Computed values

O-site F dopant in a-InGaZnO4 (3 K/ps quench), at an O site originally bonded to Zn at 1.98 Å, In at 2.15 Å, In at 2.17 Å, In at 2.19 Å
functional: DFT-HSE06
remark: a learned potential made the glass; not checked against measurements; one site in one model
reaction energy of filling the O vacancy (negative if favourable) (from ½F2, charge 0 when empty and +1 when filled, Fermi level at the conduction band minimum): -5.02 eV
reaction energy of filling the O vacancy (negative if favourable) (from ½F2, charge +2 when empty and +1 when filled, Fermi level at the conduction band minimum): -4.42 eV